| compound | symmetry | case | theory | remark | result | experimental value |
|---|---|---|---|---|---|---|
| PtPdSi2 | Pmc21 | As substituting for Si (next to 4 Pd, 2 Pt and 2 Si), under +2.4% of biaxial strain in the (010) plane (on the ordered crystal's own axes), 6.25% As | GGA-PBEsol | - | density of states within about 0.4 eV of the Fermi level 0.280 states/eV per atom | - |
| L12 Pd<sub>3</sub>Fe | #221 | - | LDA | - | density of states within about 0.2 eV of the Fermi level 0.990 states/eV per atom; mean Fermi velocity 2.798 10⁵ m/s; spin polarisation near the Fermi level -46.85 %; largest spin moment on one atom 3.310 μB | ordered moment 2.7 μB (Cu3Au type, for Fe) |
| Ta<sub>2</sub>NbC<sub>3</sub> | #71 | - | LDA | - | density of states within about 0.2 eV of the Fermi level 0.319 states/eV per atom | - |
| Fe<sub>3</sub>RuZn<sub>2</sub>Ge<sub>2</sub> | #107 | - | GGA-PBEsol | doubtful: it includes the strain energy of another functional's geometry | energy of formation -0.01 eV per atom | - |